First-principles data

Crystal  Case  Method  Remark  Quadrupole coupling C_Q of ¹⁷O [MHz]
InGaZnO$_{4}$ quenched into the amorphous state at 270 K ps⁻¹  O atom (bonded to 1 In, 1 Ga and 2 Zn; 3.61 Å from the defect) at interstitial H (charge +1; as a hydroxyl; nearest metals Ga at 2.5 Å, Ga at 2.6 Å, Ga at 2.7 Å, In at 2.8 Å and Zn at 2.8 Å)  LAK on r2SCAN geometries  such values missed their lab check; a learned potential made the glass  2.11